Calculated properties

| formula | symmetry | case | method | volume [Å³/atom] |
|---|---|---|---|---|
| cubic CaAlF₆ | Fm-3m, cubic | uniaxial strain ∥ [111]: -0.75% | HSE06 hybrid DFT | 16.6 |
| tetragonal BaMgIn₃ | I-4m2, tetragonal | - | r2SCAN meta-GGA | 29.5 |